First-principles data

With PBEsol, we obtain for the band of the torsion of OH bonded to Hf (one mode per cell) at the reacting site after the step Hf-O-H* + HfCl4 → Hf-O-HfCl3* + HCl (earlier: HfCl4 binds at O-H and loses Cl as HCl, then H2O replaces the grafted group's Cl with OH, releasing HCl (three times)) on α-cristobalite SiO2(101) with 4.9 single silanols per nm² (1.6 nm² cell) (remark: not checked against measurements; the product may have lower forms; less sure, as it couples to atoms that were held; rough, from few k-points) an in-plane IR intensity per cell (x + y) of 51 km/mol.

With r2SCAN, we obtain for an O atom (bonded to 3 In and 1 Ga; 2.75 Å from the defect) at an O vacancy holding two H (charge 0; as two H on metals; the missing O was bonded to 1 In and 2 Zn; nearest metals Zn at 2.2 Å, In at 2.2 Å, Zn at 2.4 Å, In at 2.9 Å and Zn at 3.2 Å) in amorphous 2:1:3 indium-gallium-zinc oxide (remark: such values missed their lab check; a learned potential made the glass; the sign means little, as η is near 1) an oxygen-17 quadrupolar coupling C_Q of -2.98 MHz and a quadrupole asymmetry parameter η of 0.97.

With scalar-relativistic LDA, we obtain for a free pair of neutral chromium and mercury atoms (lowest potential curve found, separated-atom asymptote set to zero) (remark: not checked against measurements) a pair interaction energy at an interatomic distance of 2.2 Å of 0.342 eV, a pair interaction energy at an interatomic distance of 2.4 Å of -0.344 eV and a pair interaction energy at an interatomic distance of 2.6 Å of -0.557 eV.

With HSE06 on r2SCAN geometries, we obtain for Ge (Fd-3m) with Pb on 1.56% of the Ge sites (6.8×10²⁰ cm⁻³) (periodic array of neutral dopants, at the undoped r2SCAN lattice, no spin-orbit coupling, conduction band edge taken at L) (remark: not checked against measurements) a ΔE_VBM (doped minus undoped, host cores aligned) of 0.042 eV, a VBM spectral weight of 98 %, a Pb contribution to the valence band maximum of 2.7 %, a ΔE_C on doping (host-core aligned) of 0.005 eV, a remaining spectral weight at the bottom of the conduction band of 98 % and a proportion of the CBM wavefunction residing on Pb of 1.3 %.

Calculations on a substitutional Sr impurity at the C site in 4H-silicon carbide in P6_3mc (at the 2a Wyckoff position with 4 Si nearest neighbours, average distance 1.89 Å) with DD-RSH-CAM (remark: a charge may not be stable) yield a highest stable charge q of 5 e.

Calculations on a rutile TiO2 supercell (8 formula units) with 2 Si substituting for Ti (SQS, no configurational averaging, zero stress, space group: Cm, axes: ideal rutile cell, a ≤ b) with r2SCAN+rVV10 (remark: not checked against measurements; undoped rutile TiO2 comes out much too soft; includes local shifts around the defects) yield a mean polar off-centring of titanium along the a axis of 0.014 Å, an average b-axis polar displacement of titanium atoms of 0.014 Å and a mean polar displacement Δ_Ti along c of 0.007 Å.

Calculations on the aqueous conversion of [Ru(C2H5O7P2)(OH)(H2O)3]⁻ (octahedral, doublet, ligand bound by 2 phosphoryl O, protonated at alcohol O and phosphoryl O) to [Ru(C2H4O7P2)(H2O)4]⁻ (octahedral, doublet, ligand bound by 2 phosphoryl O, protonated at alcohol O) (balanced by liquid water; ligand, in any protonation state: 1-hydroxyethane-1,1-diphosphonate) with ωB97M-V/SMD//B3LYP-D4 with no outer waters (remark: not checked against measurements) yield a change in standard Gibbs free energy at 25 °C of 11.6 kJ/mol.

With r2SCAN + SOC, we obtain for cubic LiPt7 in Fm-3m (geometry optimized at the r²SCAN level) a Fermi velocity averaged over the Fermi surface of 4.53 ×10⁵ m/s.